Crystal, Case, Method, Remark, Gibbs energy of the reactant complex relative to the separated reactants (25 °C) [kJ/mol], "Gibbs energy of the first intermediate relative to the separated reactants (with the bond whole and no new group other than water on the metal after the oxidant has split, 25 °C) [kJ/mol]", "Gibbs energy of the second transition state relative to the separated reactants (H transfer, 25 °C) [kJ/mol]", "Gibbs energy of the second intermediate relative to the separated reactants (with the bond whole and no new group other than water on the metal after the oxidant has split, 25 °C) [kJ/mol]", "Gibbs energy of the third transition state relative to the separated reactants (Ga-O forms, 25 °C) [kJ/mol]", "Gibbs energy of the third intermediate relative to the separated reactants (with the bond whole and a new group other than water on the metal after the oxidant has split, 25 °C) [kJ/mol]"
the aqueous oxidation of the Ga-P bond of Ga(OH)2(H2O)-PH2 (a cluster model of GaP) by H2O2 with H3O⁺, "3 further explicit waters, etchant at 1 mol/L, its parts already together, multistep oxidation", ωB97M-V/SMD//B3LYP-D4, this method missed its lab check; includes the metal's uptake of water; the metal may hold too few waters, -33.2, -351.9, -347.5, -357.6, -345.5, -360.8